Computed values

wurtzite AlN, Fe-on-Al substitution, charge -1, spin 2, about Cs symmetry, nucleus: Al with 4 N at 1.86 to 1.90 Å, 3.05 Å from the atom with the most spin | PBEsol on HSE06 geometries (remark: not a gapped ground state in this method) | ²⁷Al C_Q -2.20 MHz | Voronoi spin population of the atom 0.009 electrons